Simulation summary

cubic SrTiO3 [Pm-3m], Rh on Ti's site; r2SCAN; shortest Rh–O separation, defect charge +1: 1.93 Å; rhodium displacement from the lattice site in the +1 charge state: 0.00 Å; shortest Rh–O separation, defect charge 0: 1.96 Å; rhodium displacement from the lattice site in the 0 charge state: 0.00 Å; shortest Rh–O separation, defect charge -1: 2.01 Å; rhodium displacement from the lattice site in the -1 charge state: 0.00 Å
In interstitial near the amorphous Al$_2$O$_3$/amorphous InGa$_3$Zn$_2$O$_8$ interface, 2.8 Å into the amorphous InGa3Zn2O8 from interface 1, bonded to 6 O at charge +3, bonded to 1 Ga + 3 O at charge +1, Fermi level at the VBM of amorphous InGa3Zn2O8, against tetragonal In; r2SCAN (remark: one site in one model; includes a wider rearrangement of the stack; not converged with the cell's size; not checked against measurements); formation energy (q = +3): -4.63 eV
hydroxylated monoclinic HfO$_2$($\bar{1}$11) surface (2.3 terminal OH/nm², 2.3 bridging OH/nm²), Si atom (in I3Si; bonded to 3 I, and to O of the surface) of reacted SiI4 (split into I3Si (on Hf and O) and I (on Hf)), at a coverage of 0.76/nm²; PBEsol ΔSCF on r²SCAN+rVV10 geometries (remark: its lab check passed, but had no case like this; other products may be lower); Si 2p3/2 core-level binding energy (CLBE, from the surface's pre-adsorption vacuum level, aligned to one measured peak): 107.64 eV
amorphous InGaZnO_x (In/Ga/Zn molar ratio 3/2/1), O atom (bonded to 2 In and 2 Zn; to 3 In and 2 Zn without the defect; 3.05 Å from the defect) at an O vacancy (charge +2; the missing O was bonded to 3 In and 1 Zn; nearest metals In at 2.3 Å, In at 2.3 Å, Zn at 2.5 Å, In at 2.5 Å and Ga at 3.4 Å); LAK on r²SCAN geometries (remark: such values missed their lab check; a learned potential made the glass; includes a lasting rearrangement of the glass); C_Q (e²qQ/h) of ¹⁷O: -3.50 MHz
Mn_6 cluster on the clean wurtzite ZnO(10$\bar{1}$0) surface, most stable structure located, not reacted with the substrate; rev-vdW-DF2 (remark: the same calculation in r2SCAN+rVV10 missed its lab check; a larger cell may hold a lower, longer shape; rests on an intact structure that is metastable against reacting with the surface); energy cost of dividing into two surface-bound clusters with 4 and 2 atoms: 0.03 eV; energy cost of dividing into two surface-bound clusters with 3 and 3 atoms: 0.76 eV
a shorted capacitor of polar (Pca21) HfO2 (001) between W(110) electrodes, 8 cation planes thick, bcc W strained to fit the film, abrupt single-domain model, polarization counted from cubic fluorite, with 1/2 O added for each outermost cation at its top interface, polarized away from the top interface; RPBE on r²SCAN+rVV10 geometries (remark: not checked against measurements); change in the top electron barrier on going from the stoichiometric to the off-stoichiometric interface: 0.12 eV
Si$_2$Ti [Fddd, No. 70], free-standing 1.24 nm thick (111) film, cell setting a shortest and c longest, 20 layers thick, Si termination top and bottom with the cut 0.28 Å above the next Si layer, ordered adsorbed F at 4.4 nm⁻² on the top side only, 300 K, current flowing along [10$\bar{1}$]; PBEsol on rescaled r²SCAN geometries (remark: not checked against measurements); conductance per unit width in the ballistic limit: 5.85 G₀/nm; G$_{ballistic}$/A: 0.367 ×10¹⁵ S/m²; ballistic conductance per unit area relative to bulk: 0.627; conductivity normalised by its bulk value at the same constant τ: 0.308
CHOH on EtCp-precovered Mo(110) (2.3 EtCp/nm²), in-plane cell area 1.75 nm²; RPBE//rev-vdW-DF2 (remark: the same calculation in rev-vdW-DF2 missed its lab check on clean surfaces; an adsorbed state may be short-lived; the clean surface's cell may differ in width); change in adsorption energy relative to the clean surface (positive = weaker binding): 0.61 eV
solid Ce(C13H32N3Si2)(hmds)2 (C13H32N3Si2 has SMILES CC(C)N=C([N-]C(C)C)N([Si](C)(C)C)[Si](C)(C)C), crystalline molecular solid, P21/c symmetry, primitive-cell Z = 4; rev-vdW-DF2 (remark: this method missed its lab check on differences between like compounds; this functional's sublimation energies depend on the pseudopotentials); static-lattice sublimation energy: 165.8 kJ mol⁻¹; ΔH$_{subl}$ at 298 K (est., static energy less 2RT): 160.8 kJ mol⁻¹; E(unrelaxed isolated molecule) − E(crystal per molecule): 180.7 kJ mol⁻¹; conformational energy change from the in-crystal to the relaxed gas-phase geometry: -14.9 kJ mol⁻¹
gas-phase oxidative addition RhCp(CO) + HBr → RhHCpBr(CO); ωB97X-D3(BJ); molar reaction entropy Δ$_r$S at T = 298 K and p = 1 bar: -152.6 J/(mol K); reaction zero-point energy change ΔE$_{ZPE}$: 14.1 kJ mol⁻¹
clean GaN(10$\bar{1}$0), C atom (bonded to H and 2 C; C-C 1.39 Å) of intact adsorbed pyridine, at a coverage of 1.01/nm²; HSE06 ΔSCF on r²SCAN+rVV10 geometries (remark: its lab check passed, but had no case like this; less sure, as electrons probably drifted into a level that the hole pulls down); C 1s core-level binding energy (CLBE, from the surface's pre-adsorption vacuum level, aligned to one measured peak): 291.33 eV
ligand-exchange pathway from BBr$_3$ + BCl$_3$ to BBr$_2$Cl + BBrCl$_2$ in the gas phase; ωB97X-D3(BJ); entropy of the singlet transition state for step 1 of 2 relative to the separated reactants at 298 K and 1 bar: -157.7 J/(mol K); ΔZPE‡ relative to separated reactants (singlet path, step 1 of 2): -1.1 kJ mol⁻¹
O interstitial defect in amorphous InGaZnO$_4$, at a site where it rests at charge 0 as a peroxide ion, with O bonded to Ga at 2.04 Å, Zn at 2.16 Å, In at 2.27 Å, and O bonded to Ga at 2.06 Å, Ga at 2.15 Å, In at 2.42 Å; r2SCAN (remark: a learned potential made the glass; not checked against measurements, and a related check on crystals missed; the RPA puts such levels lower in energy; one site in one model; includes a lasting rearrangement of the glass); (2-/0) CTL below the CBM: 0.83 eV
ZnSe (F-43m) with Cl on 1.56% of the Se sites (3.4×10²⁰ cm⁻³), periodic array of neutral dopants, at the undoped r2SCAN lattice, no spin-orbit coupling; TASK on r²SCAN geometries (remark: the same calculation in HSE06 missed its lab check); height of the Fermi level above the valence band top: 3.516 eV; doping-induced increase in optical bandgap: 0.785 eV; electron conductivity effective mass: 0.328 m_0; bare plasma frequency ω$_p$: 1.20 eV
the reaction SiF3N(CH3)2* → N(CH3)2* + SiF3* on Si-terminated HfSi(210) (axes b < c < a); rev-vdW-DF2 (remark: not checked against measurements); surface reaction energy ΔE, each adsorbate in its own cell: -0.29 eV
the reaction SiH3Cl* → SiH2Cl* + H* on Si-terminated TaSi2(10-12) precovered with 7.9 CH3 per nm², 1.53 nm² cell; harmonic transition-state theory on RPBE//rev-vdW-DF2 (remark: the surface itself rearranges; an adsorbed state may be short-lived; it may split as it lands; the layer has a lower arrangement that the search missed; the reactant is unbound in this method, so this means little); log10 of the forward rate constant in s⁻¹ at 200 °C: 12.6; log10 of the forward rate constant in s⁻¹ at 300 °C: 12.7; log10 of the forward rate constant in s⁻¹ at 400 °C: 12.8
gas-phase dissociative electron attachment e⁻ + YCl2(NHtBu) → YCl(NHtBu) + Cl⁻; ωB97M-V//ωB97X-D3(BJ) (remark: not checked against measurements); thermochemical threshold E$_{th}$(0 K): 1.87 eV
amorphous-phase Ru$_{60}$Al$_{15}$O$_{25}$, generated by melt quenching; PBEsol (remark: its elements have begun to separate, so it may depend on the cell's size; a learned potential made the glass); Fermi-level density of states: 0.66 states/(eV atom)
ordered In$_{0.25}$Al$_{0.75}$As [P$\bar{4}$3m, No. 215], Al-site W, alloy with ordered site occupancies; r2SCAN (remark: this charge state isn't settled); QTAIM charge of the W atom with the defect in the -1 charge state: 0.74 e
reaction Rh(CH2CHCH2)(CO)* → Rh(CH2CHCH2)* + CO* on Si-terminated MnP-type RhSi(011) (axes b < a < c) precovered with 6.3 Cl per nm², in-plane cell area 1.58 nm²; rev-vdW-DF2 (remark: the barrier may be far too high, as the path may not begin at the reactant's lowest pose); d$_{TS}$(Rh-C), breaking bond: 3.91 Å; imaginary frequency of the transition state (magnitude, rigid slab): 128 cm⁻¹; Q$_{ads}$^TS (Bader, net): -0.47 e; ZPE correction to the forward barrier: -0.04 eV
(0001) facet of LaF$_3$, ligand transfer F* + TiCl4 → Cl* + TiFCl3, which hands Cl to a top La atom (originally bonded to 9 F; already with 2 Cl in place of as many F), surface area of 1.33 nm² per cell; rev-vdW-DF2//r²SCAN+rVV10 (remark: not checked against measurements); reactant adsorption energy before reaction (negative means binding): -0.95 eV
iPr-amd adsorbed on Al-terminated NiAl(100), iPr-amd: N,N'-diisopropylacetamidinate; RPBE//rev-vdW-DF2 (remark: the same calculation in rev-vdW-DF2 missed its lab check); formation energy (gas-phase references: CH$_4$, NH$_3$, H$_2$): 7.09 eV
SiCl$_2$F(a) → SiClF(a) + Cl(a) on CoSi$_2$(110)-Co/Si; r²SCAN+rVV10//rev-vdW-DF2 (remark: not checked against measurements); surface reaction energy ΔE, each adsorbate in its own cell: -0.04 eV
transition state in the aqueous cleavage of the Si-Si bond of SiH2(OH)-SiH3 (a cluster model of silicon) by acid hydrolysis with H3O⁺, 3 further explicit waters, etchant at 1 mol/L, direct path with no adduct; at this point: Si-O forms, Si-Si breaks and 3 H transfers; B3LYP-D4/C-PCM; length of the Si–Si bond to the leaving group: 3.251 Å; abs(ν$_{imag}$): 108 cm⁻¹; d(Si–O) of the forming bond: 1.695 Å; ∠(incoming group···central atom–leaving group): 177 deg